1. Ga-doped Σ3 (112)[1-10] symmetric tilt grain boundary of fcc Cu, substituting for Cu on the boundary plane, one solute atom per 0.63 nm²: DFT (r2SCAN) (remark: this method missed its lab check) segregation energy ΔE_seg from a bulk Cu substitutional site (negative if bound) -0.03 eV